Nb substituting for Ti in corundum-type Ti2O3 [R-3c] (1 in 16) was studied in PBEsol, where its ΔE_sub equals 2.08 eV. Within PBEsol, a N dopant on a C site (N_C) in TiTaAlC [P-6m2] (site fraction 1/8) is found to have a ΔE_sub of -1.46 eV. A Sc dopant on a W site (Sc_W) in WTi2O6 [C222] (site fraction 1/4) was studied in r²SCAN+D3(BJ)-ATM (remark: doubtful: it includes the strain energy of another functional's geometry), where its ΔE_sub equals -6.44 eV. Within PET-OMat-S (machine-learned potential), a W dopant on a Cr site (W_Cr) in C11b Cr2Al [I4/mmm] (site fraction 1/18) is found to have a ΔE_sub of 0.55 eV. Ge substituting for Si in FeSi [Pm-3m] (1 in 16) was studied in HSE06, where its ΔE_sub equals 1.48 eV. A Pb dopant on a Sn site (Pb_Sn) in stannite Cu2HgSnS4 (site fraction 1/4) was studied in r²SCAN, where its ΔE_sub equals 0.79 eV. An I dopant on a Te site (I_Te) (site 1 of 4) in TiMoTe4 [P-3m1] (site fraction 1/24) was studied in rev-vdW-DF2, where its ΔE_sub equals -0.71 eV. A Te dopant on a Se site (Te_Se) (site 6 of 7) in ordered TiPtS0.5Se3.5 [P3m1] (site fraction 1/21) was studied in r²SCAN+SOC (remark: doubtful: it includes the strain energy of another functional's geometry), where its ΔE_sub equals 0.67 eV.